First-principles data

At the r2SCAN+rVV10 level, the reaction P-O + HF → P-F + H-O of one molecule with one P-O bond in Si₃₂P₄O₇₄ supercell representing PSG with Si/P = 8 (one typical site, d(P–O) = 1.55 Å, ∠P–O–Si = 147°, attacked P coordination 4 O, leaving O coordination 1 P + 1 Si) (remark: the glass is a bond-switching model; other bonds change too; the highest of 3 saddles; the H passes by way of another atom; a higher saddle may lie on the way) shows a zero-point correction to the transition-state energy (relative to the free gas and the empty glass) of 0.01 eV.

According to r2SCAN+rVV10, the reaction Si-H + NH3 → Si-NH2 + H2 of one molecule with one Si-H bond in Si₄₆N₃₂C₂₆H₂₈ model of a-SiCN:H at 21 at% H (at a representative 1.49 Å Si–H bond, with the attacked Si coordinated by 1 H, 1 N and 2 C, and the leaving H by 1 Si) (remark: the glass is a bond-switching model; this glass's gap and easiest reactions may be those of defects; the highest of 2 saddles; a higher saddle may lie on the way) has a zero-point correction to the transition-state energy (relative to the free gas and the empty glass) of 0.02 eV.